HSE06 with independent particles gives lithium yttrium sulfide (Li3YS3) (No. 148) a Abbe number on HSE06's bands of 19.0, an electronic permittivity by independent particles on HSE06's bands of 4.38 and an absorption coefficient at 193 nm on HSE06's bands of 64.24 per μm.
r²SCAN predicts that the Tm-Mg-Au compound TmMg3Au2 (No. 189) has a formation energy of -0.6 eV per atom.
HSE predicts that scandium niobium nickel germanide (ScNbNi2Ge2) (No. 160) has a calculated band gap of 0.8 eV.
Boltzmann equation in r²SCAN gives YAlO3 (Pnma) a share of the lattice thermal conductivity that is tunnelling between modes at 300 K by the Boltzmann equation in r2SCAN of 5.36 %, a ratio of the best direction's lattice thermal conductivity to the worst's at 300 K by the Boltzmann equation in r2SCAN of 1.26, a lattice thermal conductivity in its worst direction at 300 K by the Boltzmann equation in r2SCAN of 9.76 W/(m K), a mean width of the phonons, as a share of their frequency, at 300 K by the Boltzmann equation in r2SCAN of 1.53 %, a mean lattice thermal conductivity at 300 K by the Boltzmann equation in r2SCAN of 11.30 W/(m K) and a mean lattice thermal conductivity in r2SCAN at 300 K in grains of 20 nm of 4.12 W/(m K). Measurements on it find a thermal conductivity of 11 W/(m K) (orthorhombic, single crystal, 300 K, undoped).
Boltzmann equation in r²SCAN predicts that W3TeO12 (No. 1) has a share of the lattice thermal conductivity that is tunnelling between modes at 300 K by the Boltzmann equation in r2SCAN of 4.12 %, a ratio of the lattice thermal conductivity in r2SCAN at 300 K in the best direction to that in the worst of 1.22, a lattice thermal conductivity in r2SCAN at 300 K in the worst direction of 10.01 W/(m K), a mean width of the phonons, as a share of their frequency, in r2SCAN at 300 K of 1.5 % and a mean lattice thermal conductivity at 300 K by the Boltzmann equation in r2SCAN of 10.99 W/(m K).
HSE predicts that ScAl3N4 (I-42m) has a calculated band gap of 4.1 eV.
HSE predicts that scandium tin oxide (Sc2Sn2O7) (No. 59) has a calculated least direct gap of 2.83 eV and a calculated band gap with spin-orbit coupling of 2.83 eV.
r²SCAN predicts that thiogallate-type CdAl2Se4 has a lattice thermal conductivity along a at 300 K by the Boltzmann equation in r2SCAN of 4.81 W/(m K), a lattice thermal conductivity along b at 300 K by the Boltzmann equation in r2SCAN of 4.81 W/(m K), a lattice thermal conductivity along c at 300 K by the Boltzmann equation in r2SCAN of 5.03 W/(m K), a free path beyond which half of the heat is carried at 300 K by the Boltzmann equation in r2SCAN of 104.4 nm, a mean lattice thermal conductivity with one isotope of each element at 300 K by the Boltzmann equation in r2SCAN of 4.98 W/(m K) and a share of the heat-carrying phonons' scattering that is by four-phonon collisions at 300 K by the Boltzmann equation in r2SCAN of 9.0 %.
r²SCAN gives aluminum titanium nitride (Al2Ti5N3) (No. 166) a volume of 12 Å³ per atom.
HSE gives barium magnesium chromium fluoride (BaMgCrF7) (No. 14) (remark: without scattering by spins) a lattice thermal conductivity along a at 300 K by the Boltzmann equation in HSE06 of 1.58 W/(m K), a lattice thermal conductivity along b at 300 K by the Boltzmann equation in HSE06 of 1.75 W/(m K), a lattice thermal conductivity along c at 300 K by the Boltzmann equation in HSE06 of 2.05 W/(m K), a mean lattice thermal conductivity with one isotope of each element at 300 K by the Boltzmann equation in HSE06 of 1.80 W/(m K) and a lattice thermal conductivity in its best direction at 300 K by the Boltzmann equation in HSE06 of 2.08 W/(m K).
AMSET without the carriers' screening of phonons (r²SCAN's bands fitted to HSE06's, with spin-orbit coupling) gives stannite CuZn2InSe4 (temperature: 600, bands: hse06, carriers: holes, doping: 19) a Seebeck coefficient with 10¹⁹ holes per cm³ at 600 K by AMSET of 432 μV/K, a peak power factor with holes at 600 K by AMSET of 17.2 μW/(cm K²), a peak power factor with holes at 600 K by AMSET along the best axis of 17.4 μW/(cm K²), a ratio of the best axis's peak power factor with holes at 600 K by AMSET to the worst axis's at that doping of 1.0 and a peak figure of merit with holes at 600 K for an assumed lattice of 0.61.
r²SCAN predicts that antiperovskite Ca3TlN has a formation energy of -0.8 eV per atom.